Task: estimate the scalar-relativistic ωB97M-V result for an isolated pair of neutral He and Ta atoms (lowest electronic state found, relative to the separate atoms) (remark: not checked against measurements; lacks spin-orbit coupling, which matters here).
Answer: interaction energy at a separation of 0.6 Å 140.7 eV, interaction energy at a separation of 0.7 Å 84.05 eV, interaction energy at a separation of 0.8 Å 52.37 eV, interaction energy at a separation of 0.9 Å 33.41 eV, interaction energy at a separation of 1 Å 21.38 eV and interaction energy at a separation of 1.1 Å 13.63 eV